With r2SCAN meta-GGA, we obtain for Au2 C3 V4 [R-3m] a bulk modulus K of 222 GPa.